DFT results

| Compound | Case | Theory | Remark | log10 γ (reaction probability per gas-phase collision with the surface, no blocking by the layer, 300 °C) |
|---|---|---|---|---|
| reaction Rh(CH2CHCHCH2)(Cp)* → Rh(cyclo[CCHCHCHCH])(CH2CHCHCH2)* + H* on Rh(111) precovered with 10.2 O per nm² | periodic surface cell of 1.57 square nanometres | harmonic transition-state theory on r2SCAN+rVV10//rev-vdW-DF2 | the same calculation in rev-vdW-DF2 missed its lab check on clean surfaces' barriers; only an estimate, as no saddle converged; the slab's lower magnetic state isn't used; may be too fast, as any rise to the separated fragments isn't counted | 0.0 |
| reaction Ru(PhEt)(chd)* → Ru(chd)* + PhEt* on Ru(0001) precovered with 7.5 CO per nm² | 1.59 nm² cell, PhEt: ethylbenzene, chd: 1,3-cyclohexadiene | harmonic transition-state theory on rev-vdW-DF2 | this method missed its lab check on clean surfaces' barriers; any barrier to entering the layer is left out; DFT didn't follow the whole path; the saddle is mainly another motion than the bond's breaking; may be too fast, as any rise to the separated fragments isn't counted | 0.0 |
| CH3OH* dissociating into CH3O* and H* on Mo (110) precovered with 1.1 methylbenzene per square nanometre | periodic surface cell of 1.75 square nanometres | harmonic transition-state theory on RPBE//rev-vdW-DF2 | any barrier to entering the layer is left out | -4.6 |